{"formula": "glassy InGaZnO4", "case": "O atom (neighbours Zn at 1.96 Å (which has 4 O), In at 2.15 Å (5 O), In at 2.16 Å (5 O), Zn at 2.36 Å (6 O); H at 2.26 Å; 2.26 Å from the defect) at interstitial H (charge 0; as H on metal; nearest metals Zn at 1.7 Å, Zn at 1.8 Å, In at 2.4 Å, Zn at 2.5 Å and In at 3.2 Å)", "xc": "DFT (r2SCAN)", "remark": "a learned potential made the glass; this form is never the stable one in HSE06", "isotropic ¹⁷O hyperfine coupling [MHz]": -40.0, "principal ¹⁷O hyperfine value (smallest in size) [MHz]": -10.0, "principal ¹⁷O hyperfine value (middle in size) [MHz]": -10.0, "principal ¹⁷O hyperfine value (largest in size) [MHz]": -100}